With DFT-PBE, we obtain for LiHF2 [I-42d] a magnetic moment per atom of 0.00 μB/atom.
With DFT-r2SCAN, we obtain for CsAgCl2 [Cccm] a magnetic moment per atom of 0.00 μB/atom.
Calculations on BaAg2As2 [I4/mmm] with HSEsol yield a magnetic moment per atom of 0.00 μB/atom.
With r2SCAN+rVV10, we obtain for 1T-TaTe2 [P-3m1] a magnetic moment per atom of 0.00 μB/atom.
With DFT-PBE, we obtain for hexagonal BaZnSiO₄ (barium zinc orthosilicate) [P6₃] a magnetic moment per atom of 0.00 μB/atom.
With DFT-r2SCAN, we obtain for Lu2BeO4 [Fddd] a magnetic moment per atom of 0.00 μB/atom.
Calculations on monoclinic ordered Cs₀.₄Li₀.₆I [C2/m] with DFT-r2SCAN yield a magnetic moment per atom of 0.00 μB/atom.
Calculations on rhombohedral Na2 O6 Sn1 Te1 [R3] with DFT-r2SCAN yield a magnetic moment per atom of 0.00 μB/atom.
With rev-vdW-DF2, we obtain for ZrCl [P-3m1] a magnetic moment per atom of 0.00 μB/atom.
With r2SCAN+rVV10, we obtain for WSe3Br6 [P-3] a magnetic moment per atom of 0.00 μB/atom.
Calculations on tetragonal Bi1 Cu1 Ga2 Te2 [I4̄m2] with DFT-HSE06 yield a magnetic moment per atom of 0.00 μB/atom.
With DFT-r2SCAN, we obtain for CaHg2 [I4/mmm] a magnetic moment per atom of 0.00 μB/atom.